[HSE06 on r²SCAN geometries] non-crystalline InGaZnO₄ formed by cooling at 3 kelvin per picosecond, O atom (bonded to 3 In and 1 Zn at 2.11 to 2.49 Å), non-defective cell, melt-quench realization 5 (remark: such values missed their lab check; a learned potential made the glass): ¹⁷O quadrupole coupling constant (C_Q) = 5.24 MHz